DFT results

Formula; Symmetry; Theory; Width of the Fermi-level window between the doping limits [eV]
tetragonal IPZn2; I-42d; derived from HSE06, and from the study of doping limits (r²SCAN, against HSE06's band edges); 1.39
wurtzite-derived Mg2N3Sb; Cmc21; derived from HSE06, and from the study of doping limits (r²SCAN, against HSE06's band edges); 2.44
AgGa5S8; P-4; derived from HSE06, and from the study of doping limits (r²SCAN+rVV10, against HSE06's band edges); 0.75
monoclinic Ca2La2NiO7; C2; derived from HSE06, and from the study of doping limits (r²SCAN, against HSE06's band edges); 0.74
monoclinic Ge2Li4MgSe7; Cc; derived from HSE06, and from the study of doping limits (r²SCAN, against HSE06's band edges); 0.93
Na5Mg10In4GaTe20; P21; derived from HSE06, and from the study of doping limits (r²SCAN+rVV10, against HSE06's band edges); 0.57
monoclinic AgCd2Ga2LiS6; Pc; derived from HSE06, and from the study of doping limits (r²SCAN, against HSE06's band edges); 1.17
trigonal HgMg34Se36Zn; P-3m1; derived from HSE06, and from the study of doping limits (r²SCAN+rVV10, against HSE06's band edges); 1.05